Calculated properties

[DFT-r2SCAN] α-GaN: lowest zone-center optical phonon frequency (negative if imaginary) = 142.4 cm^-1
[PET-OMAD-S (machine-learned potential)] PbZrO₃ in P4mm: lowest zone-center optical phonon frequency (negative if imaginary) = -58.85 cm^-1
[DFT (LDA)] SnHgSTe in Pmm2: lowest zone-center optical phonon frequency (negative if imaginary) = 42.39 cm^-1
[SevenNet-0 (machine-learned potential)] MgZn₄O₅ in R3m: lowest zone-center optical phonon frequency (negative if imaginary) = 56.86 cm^-1
[DFT-PBEsol] Hf₂ZrTiO₈ in C222, under biaxial strain of +1.5% in the (001) plane, other dimensions fixed: lowest zone-center optical phonon frequency (negative if imaginary) = 106.9 cm^-1
[DFT (LDA)] WNi in P4/mmm, biaxial ε_∥ = +1.6%, (001) plane: lowest zone-center optical phonon frequency (negative if imaginary) = 178.0 cm^-1
[PET-OMat-S (machine-learned potential)] PtAuAg2Zn4 in Pmmm (remark: doubtful: it relaxed to a cell whose proportions differ from the given one's by over 8%): lowest zone-center optical phonon frequency (negative if imaginary) = 51.98 cm^-1
[DFT-PBEsol] antiperovskite La3InN in Pm-3m, -3% biaxial strain in the (001) plane, other dimensions held: lowest zone-center optical phonon frequency (negative if imaginary) = 74.14 cm^-1